Sr3GeN3 in R-3
functional: PBEsol
shear modulus (Hill average): 41.21 GPa
Young's modulus (Hill average): 103.2 GPa
elastic constant C11: 131.3 GPa
elastic constant C12: 43.25 GPa
elastic constant C13: 43.09 GPa

ordered Cd₀.₆Hg₀.₄Se in #160, (10-10) in-plane biaxial strain of +1%
functional: Stillinger-Weber (force field)
energy relative to the unstrained cell: 1.657 meV/atom
mean in-plane stress, positive in tension: 0.944 GPa